Calculated properties

According to hybrid DFT (HSE06), the phosphorus–aluminum complex (P_Si–Al_Si) in sinoite (N2OSi2) (charge +1, spin 1/2, about C1 symmetry, nucleus: N with 2 Si at 1.69 to 1.71 Å and 1 Al at 1.80 Å, 2.88 Å from the atom with the most spin) has a principal ¹⁴N hyperfine value (smallest in size) of 2.29 MHz, a principal ¹⁴N hyperfine value (middle in size) of 2.44 MHz, a principal ¹⁴N hyperfine value (largest in size) of 12.7 MHz and a core-polarization part of the isotropic ¹⁴N hyperfine coupling of -3.31 MHz.
At the r2SCAN+rVV10 level, the reaction Si-O-H* + Sn(NMe2)4 → Si-O-Sn(NMe2)3* + HNMe2 (next cycle's ligand exchange; following O-H* + SiCl4 → O-SiCl3* + HCl and then O-SiCl3* + H2O → O-SiCl2(OH)* + HCl and then O-SiCl2(OH)* + H2O → O-SiCl(OH)2* + HCl and then O-SiCl(OH)2* + H2O → O-Si(OH)3* + HCl; the grafted Si is bonded to one O of the surface) on α-cristobalite SiO2(101) with 4.9 single silanols per nm² (1.63 nm² cell) shows a zero-point correction to the activation barrier (from the adsorbed state) of -0.10 eV, a zero-point correction to the transition-state energy (relative to the separated reactants) of -0.08 eV, a zero-point correction to the adsorption energy before reaction of 0.02 eV and a zero-point correction to the reaction energy (from the separated reactants to the separated products) of -0.01 eV.
According to HSE06 on r2SCAN geometries, a Zn atom (bonded to 4 O at 1.90 to 2.12 Å) in a-InZnO (In:Zn = 1:2) (defect-free, quenched sample 7) (remark: such values missed their lab check; a learned potential made the glass) has a quadrupole coupling C_Q of ⁶⁷Zn of 26.9 MHz.
According to DFT (r2SCAN), calcium diffusing by the vacancy mechanism in hexagonal Si3Ti5 (P63/mcm, hexagonal) (on Ti's site, paired with a vacancy of Ti) has a magnetic moment of Ca (in the lowest state) of 0.01 μB, a relaxation volume (in the lowest state) of 7.2 Å³, a shortest Ca-Si distance (in the lowest state) of 2.69 Å and a shortest Ca-Ti distance (in the lowest state) of 3.13 Å.
According to DFT (r2SCAN), the helium interstitial (He_i) in cubic AlCo (Pm-3m, cubic) (most stable site, He next to 2 Co, He taken from He gas) (remark: not checked against measurements; run without spin, though r2SCAN would give the crystal moments) has a solution energy (without zero-point energy) of 5.89 eV and a solution energy (with zero-point energy) of 5.99 eV.
According to r2SCAN ΔSCF on r2SCAN+rVV10 geometries, a C atom (in C2H5Zn; bonded to 3 H and C) of the adsorbed product of the step ZnEt2 → ZnEt* + Et* on clean rutile TiO2(110) surface (coverage 0.87 per nm²) (remark: its lab check passed, but had no case like this; the product may have lower forms) has a core-level C 1s binding energy (from the vacuum level of the adsorbate-free surface, calibrated to one measured line) of 290.11 eV.
According to RPBE//r2SCAN+rVV10, the etch step (*P)2(*PH)GaCl → the surface without it + GaCl(g) (GaCl leaving; once the site has reacted with 1 HCl) on bare GaP(110) surface (1.25 nm² cell) (remark: not checked against measurements; a spin crossing wasn't calculated; it's only for a move to another site; the saddle may be that of another motion) has an overall barrier (largest rise from any state to a later one, desorption included) of 2.63 eV.
At the ωB97M-V//ωB97X-D3(BJ) level, the gas-phase dissociative ionization e⁻ + V(NtBu)Br3 → V(NtBu)Br2 + Br⁺ + 2 e⁻ (remark: not checked against measurements; far from the other functionals; the double hybrid and the other functionals disagree) shows a thermochemical threshold energy at 0 K of 14.25 eV.
According to binary-encounter-Bethe (BEB) theory on Hartree-Fock orbitals with an ωB97M-V threshold, gaseous SiH2(OMe2) (name: (dimethyl ether)dihydridosilicon) (remark: this method missed its lab check) has a peak total electron-impact ionization cross section of 11.7 Å².
At the DFT (r2SCAN) level, interstitial Zn in amorphous SiOCN containing 11% H (Fermi level at mid-gap) (remark: not checked against measurements; the glass is a bond-switching model; no lower charge was tried) shows a most stable charge state of 0.00 e.
At the DD-PBE0 on HSE06 geometries level, Be on Al's site next to Li on Al's site in wurtzite AlN (P63mc) (charge -1, spin 1, about C1 symmetry, nucleus: Al with 4 N at 1.85 to 1.92 Å, 3.09 Å from the atom with the most spin) (remark: the isotropic part lacks core polarization) shows an isotropic ²⁷Al hyperfine coupling a of -13.1 MHz and an axial ²⁷Al hyperfine coupling b (A∥ = a + 2b) of 0.51 MHz.
At the binary-encounter-Bethe (BEB) theory on Hartree-Fock orbitals with an ωB97M-V threshold level, gaseous Fe(chd)(CO)2 (name: dicarbonyl(1,3-cyclohexadiene)iron) (remark: not checked against measurements; its ionization threshold is unsure; a ground state's spin is unsure) shows an electron-impact ionization rate coefficient (Maxwellian electrons, kT = 2 eV) of 1.1e-15 m³/s, an electron-impact ionization rate coefficient (Maxwellian electrons, kT = 3 eV) of 6e-15 m³/s and an electron-impact ionization rate coefficient (Maxwellian electrons, kT = 5 eV) of 3.1e-14 m³/s.
At the harmonic transition-state theory on optB88-vdW//rev-vdW-DF2 level, the elementary step SiHCl3* → SiCl3* + H* on the Si termination of NbSi2(10-12) at 6.5 nm⁻² Br precoverage (1.53 nm² cell) (remark: the same calculation in rev-vdW-DF2 missed its lab check on clean surfaces' barriers; the barrier may be too high, as the path starts above the reactants' lowest state; the surface itself rearranges; the layer rearranges into a higher form than its reference, and a lower one may exist; may be too fast, as any rise to the separated fragments isn't counted) shows a log10 of the reaction probability per collision from the gas (300 °C, if the layer doesn't block it) of -13.1.
At the HSE06 on r2SCAN geometries level, an O atom (bonded to 3 Ga; 2.61 Å from the defect) at an O vacancy holding one H (charge -1; as H on metal; the missing O was bonded to 3 Ga; nearest metals Ga at 1.7 Å, Ga at 1.7 Å, Ga at 2.0 Å, Ga at 3.3 Å and Ga at 3.3 Å) in Ga2O3 in the amorphous phase (remark: such values missed their lab check; a learned potential made the glass; metals trap two of the electrons) shows a quadrupole coupling C_Q of ¹⁷O of -4.99 MHz.
According to r2SCAN+rVV10, the reaction N-InMe2* + N2H4 → N-InMe(NHNH2)* + CH4 (co-reactant's ligand exchange; following N-H* + InMe3 → N-InMe2* + CH4; the grafted In is bonded to one N and two NH2 of the surface) on β-Si3N4(0001) (NH2: 6.0/nm², NH: 6.0/nm²) (1.50 nm² cell) (remark: not checked against measurements) has a reaction energy (from the separated reactants to the separated products) of -0.54 eV, a reaction energy (from the separated reactants to the separated products, at the best site found) of -0.96 eV, a reaction energy (from the separated reactants to the adsorbed products, before desorption) of -0.74 eV and a desorption energy of the gaseous product of 0.21 eV.
According to r2SCAN+rVV10//rev-vdW-DF2, solid Cu(C14H28N3OS)2 (C14H28N3OS has SMILES CC(C)N(C(=O)N=C([S-])N(C(C)C)C(C)C)C(C)C) (molecular crystal, space group P-1, 1 formula unit per primitive cell) (remark: the same calculation in rev-vdW-DF2 missed its lab check on differences between like compounds; melting and decomposition are ignored; a very soft mode may overstate the entropy and pressure) has a log10 of the vapor pressure in Pa (25 °C) of -15.8, a log10 of the vapor pressure in Pa (225 °C) of -0.8, a log10 of the vapor pressure in Pa (275 °C) of 1.2, a log10 of the vapor pressure in Pa (325 °C) of 2.8 and a sublimation temperature at a vapor pressure of 1 Torr of 576 K.
At the PBEsol on r2SCAN geometries level, platinum diffusing by the vacancy mechanism in hexagonal B2Hf (P6/mmm, hexagonal) (on Hf's site, paired with a vacancy of Hf) (remark: the same calculation in r2SCAN missed its lab check; may not be converged with the cell's size; an upper bound) shows an activation energy of diffusion at a fixed vacancy concentration of 4.54 eV.
At the HSE06 ΔSCF on r2SCAN+rVV10 geometries level, a surface Zn atom (bonded to 4 O; 1.3 Å below the adsorbate-free surface's top heavy atom; one of 2 alike) beside the adsorbed product of the step O-ZnEt* + N2O → O-Zn(OEt)* + N2 (earlier: ZnEt2 binds at O-H and loses Et as C2H6) on hydroxylated wurtzite ZnO(0001), with 5.6 bridging OH per nm² (coverage 0.92 per nm²) (remark: its lab check passed, but had no case like this; the slab has an unscreened polarization field; the slab's own field lowers the top's lines by roughly 0.2 eV against the substrate's; the product may have lower forms) shows a core-level Zn 2p3/2 binding-energy shift (relative to the substrate's own line) of 0.47 eV.
According to hybrid DFT (HSE06), a titanium substitutional on lanthanum (Ti_La) in hexagonal La2O3 (P-3m1, trigonal) (net spin 0 μB at charge -1 and 1 μB at charge -2) (remark: the spin is unsure) has a transition level above valence band (-1/-2) of 4.83 eV and a transition level below conduction band (-1/-2) of 0.41 eV.
According to DFT (r2SCAN), the sulfur–nitrogen complex (S_O–N_O) in monoclinic HfO2 (charge +1, at a 3-fold site of O, C1 symmetry, atom: the defect's N, with 1 S, 3 Hf and 1 O as neighbours) has a single-atom (Einstein) wavenumber (stiffest axis, with all other atoms held) of 783 cm-1, a single-atom (Einstein) wavenumber (middle axis, with all other atoms held) of 592 cm-1 and a single-atom (Einstein) wavenumber (softest axis, with all other atoms held) of 451 cm-1.
According to r2SCAN+rVV10, the reaction OH* + H2O2 → OOH* + H2O (surface group's replacement) on hydroxylated α-Al2O3(0001) surface bearing 15.3 bridging OH per nm² (1.37 nm² cell) (remark: not checked against measurements; the product isn't quite the equation's) has a reaction energy (from the separated reactants to the separated products) of 2.34 eV, a reaction energy (from the separated reactants to the adsorbed products, before desorption) of 1.22 eV and a desorption energy of the gaseous product of 1.12 eV.
At the DFT (r2SCAN) level, a C vacancy near the interface of SiO2 on the polar faces of 4H-SiC (model 3) (3.2 Å into the 4H-SiC from interface 2, the C face, (000-1), of 4H-SiC against SiO2, at a site bonded to 4 Si) (remark: one site in one model; a nearby site is lower; a lower state of another sort isn't counted; includes a wider rearrangement of the stack; the carrier is trapped on other atoms nearby; involves a charge that breaks a bond of the interface's own; the same calculation in HSE06 missed its lab check) shows an effective correlation energy U (charge 0) of 1.39 eV.
At the LAK on r2SCAN geometries level, carbon-doped GaP (F-43m) with a dopant concentration of 7.7×10²⁰ atoms/cm³ (3.12% of the phosphorus replaced) (periodic array of neutral dopants, at the undoped r2SCAN lattice, no spin-orbit coupling) (remark: not checked against measurements) shows a Fermi level below the valence band edge (undoped host with as many holes in rigid bands) of 0.208 eV and a density of states at the Fermi level (undoped host with as many holes in rigid bands) of 5.7e+21 per eV per cm³.
According to hybrid DFT (HSE06), a boron substitutional on magnesium (B_Mg) in orthorhombic MgO2Zn (Pmc21, orthorhombic) (an ordered alloy) has a distance from the B atom to its nearest neighbour, O (charge +1) of 1.53 Å and a displacement of the B atom from the lattice site (charge +1) of 0.04 Å.
According to harmonic transition-state theory on RPBE//rev-vdW-DF2, the reaction Co(CH3CH(CH3)NCHCNCH(CH3)CH3)(iPr-dad)* → Co(iPr-dad)* + CH3CH(CH3)NCHCNCH(CH3)CH3* on Co/Si-terminated CoSi2(110) (iPr-dad: 1,4-diisopropyl-1,4-diazabutadiene) has a log10 of the forward rate constant in s⁻¹ (200 °C) of 0.9, a log10 of the forward rate constant in s⁻¹ (300 °C) of 2.9, a log10 of the forward rate constant in s⁻¹ (400 °C) of 4.4 and a log10 of the backward rate constant in s⁻¹ (300 °C, per site at unit coverages) of -17.8.
At the ωB97X-D3(BJ) level, the transition state of the gas-phase reaction MoCp2 + SiH(OSiH3)3 → MoH(Si(OSiH3)3)Cp2 (singlet path; second reactant: a molecular model of a hydride; surface modeled: silica) (remark: spin-contaminated) shows a magnitude of the imaginary frequency of 117 cm-1, a total Hirshfeld charge on the first reactant's atoms of 0.04 e and a magnitude of the net spin population on the first reactant's atoms of 0.04.
At the hybrid DFT (HSE06) level, a tin substitutional on antimony (Sn_Sb) in cubic Al8As7Sb (F-43m, cubic) (an ordered alloy) (remark: a lower state may be missing; a charge may not be stable; not checked against measurements) shows a transition level above valence band (+1/0) of 0.03 eV and a transition level below conduction band (+1/0) of 1.63 eV.
At the RPBE on r2SCAN geometries level, a gallium substitutional on nitrogen (Ga_N) in tetragonal N3Nb4 (I4/mmm, tetragonal) (the lowest of the inequivalent sites) (remark: not checked against measurements) shows a solution energy (against bulk Ga and N2) of 5.73 eV.
At the DFT (r2SCAN) level, an In atom (bonded to 5 O at 2.08 to 2.17 Å) in amorphous In-Ga-Zn-O (In:Ga:Zn = 10:1:1) (defect-free, quenched sample 7) (remark: such values missed their lab check, which had only other elements; a learned potential made the glass) shows a quadrupole coupling C_Q of ¹¹⁵In of 156 MHz and a field-gradient asymmetry η of 0.83.
According to DFT (r2SCAN), Be-doped InAlP2 (P-4m2, 1.4×10²¹ cm⁻³, 12.5% of Al sites substituted) (ordered alloy, periodic array of neutral dopants, at the undoped r2SCAN lattice, no spin-orbit coupling) (remark: not checked against measurements) has a dopant scattering potential for holes (rms matrix element times cell volume, between states 0.78 Å⁻¹ apart and 0.21 eV from the band edge) of 31 eV Å³.
At the PBE0-D3(BJ)//ωB97X-D3(BJ) level, the reaction of Hf(OH)2I2 with H2O to form Hf(OH)3I and HI in the gas phase (remark: the same calculation in ωB97M-V missed its lab check on transition metals' reaction enthalpies) shows a reaction enthalpy at 298 K of 21.0 kJ/mol.
At the DD-PBE0 on HSE06 geometries level, the carbon–bismuth complex (C_Si–Bi_Si) in diamond cubic Si (Fd-3m, cubic) (charge 0, spin 1/2, about C3v symmetry, nucleus: C with 3 Si at 1.93 Å and 1 Bi at 2.60 Å, part of the defect and with the most spin) shows an isotropic ¹³C hyperfine coupling a of 95.9 MHz, an axial ¹³C hyperfine coupling b (A∥ = a + 2b) of 23.4 MHz and a net spin on the atom (in its Voronoi cell) of 0.263 electrons.